Computed values

cesium magnesium iodide (#194) was studied in hybrid DFT (HSE06), where its computed smallest direct gap equals 4.122 eV. Experiment gives it a band gap of 4.8 eV (CsNiCl3 type, approximate value).
BaMg$_2$O$_3$ (#164) was studied in DFT (r2SCAN), where its volume equals 12.6 Å³/atom.
Ni$_5$PSi (#123) was studied in DFT-PBEsol, where its bulk modulus equals 228 GPa.
Within B1WC, aluminum thiophosphate (#82) (+1.5% equibiaxial strain in (001), other strain components zero) is found to have a computed band gap of 3.60 eV.
Within PET-OMat-S (machine-learned potential), PdSTaTe$_3$ (#156) (remark: doubtful: it includes the strain energy of another functional's geometry) is found to have a formation energy of -0.25 eV/atom.
Within DFT-PBEsol, AgNaTe (#216) is found to have a hole mass (harmonic mean over directions) of 0.155 m_e, a shear modulus (Hill average) of 13.55 GPa, a Young's modulus (Hill average) of 36.27 GPa, an elastic constant C11 of 52.25 GPa and an elastic constant C12 of 29.93 GPa.
TlPbGaF6 (P3) was studied in DFT-PBEsol (remark: doubtful), where its lattice constant c equals 5.190 Å.
Hg2CuTi-type AlCoTi$_2$ was studied in DFT (r2SCAN) (remark: doubtful), where its volume equals 14.4 Å³/atom.
Within DFT (r2SCAN), AuInS2 (I-42d) is found to have a lowest optical phonon at the zone centre (negative if imaginary) of -40.85 cm⁻¹.
Zr2N2O (I4/mmm) was studied in DFT-PBEsol (remark: doubtful: two programs disagree under PBEsol), where its mean linear thermal expansion coefficient at 300 K equals 0.480 10⁻⁶/K.
tin (#63) was studied in PET-OMAD-S (machine-learned potential), where its elastic Debye temperature equals 161.0 K. In experiments on Sn (metallic, I41/amd), the Debye temperature is 200 K.
Within DFT-PBEsol, Ag$_2$PbSeTe$_2$ (#36) is found to have a volume of 31.6 Å³/atom.
Within rVV10, Br$_2$GdH (#194) (constrained to the ErHBr$_2$ lattice) (remark: without LO-TO splitting) is found to have a highest zone-center phonon of 1139 cm-1.
CoV (#65) was studied in DFT (r2SCAN), where its density equals 7.995 g/cm³, its mean distance to the nearest neighbour equals 2.503 Å and its mean distance from Co to its 12 nearest neighbours equals 2.529 Å.
Within BEEF-vdW, 1T-niobium ditelluride is found to have a computed band gap of 0.00 eV. Experiment gives NbTe2 (phase not stated) a band gap of 0 eV (metallic, no gap).
LaMn2Al2C (P4/mmm) was studied in DFT (LDA) (remark: doubtful: the result may owe much to the strain of another method's geometry), where its density of states within about 0.4 eV of the Fermi level equals 0.646 states/eV per atom, its spin polarisation near the Fermi level equals -14.68 % and its largest spin moment on one atom equals 0.999 μB.
Within DFT (r2SCAN), double perovskite strontium aluminum tantalate (+2% isotropic strain within the (110) plane) (remark: without LO-TO splitting) is found to have a highest zone-center phonon of 837 cm-1.
Ag$_4$SSe$_7$Si$_2$Zn$_2$ (#1) was studied in DD-r²SCANH, where its computed band gap equals 2.33 eV.
Within DFT-PBEsol, Al$_2$Ba$_2$CdO$_6$ (#12) is found to have a lowest optical phonon at the zone centre (negative if imaginary) of -48.28 cm⁻¹, a mean electronic relative permittivity of 4.109 and a long-wavelength refractive index (mean over directions) of 2.027.
As$_4$Pb$_2$SiSn (#82) (constrained to the Cd$_2$SnSiAs$_4$ lattice) was studied in r²SCAN+SOC, where its density of states within about 0.2 eV of the Fermi level equals 0.262 states/eV per atom.
PtSe$_6$SnV (#8) was studied in r²SCAN+D3(BJ), where its formation energy equals -0.53 eV/atom.
Within GFN1-xTB (tight binding), titanium diselenide (#136) (remark: doubtful: it relaxed to a cell whose proportions differ from the given one's by over 8%; without LO-TO splitting) is found to have a highest zone-center phonon of 268 cm-1.
Hf$_5$Pd (#123) was studied in DFT (LDA), where its density of states within about 0.2 eV of the Fermi level equals 1.019 states/eV per atom.
Within GFN1-xTB (tight binding), ordered Ga$_{0.8}$Al$_{0.2}$As (#119) (remark: without LO-TO splitting) is found to have a highest zone-center phonon of 337 cm-1.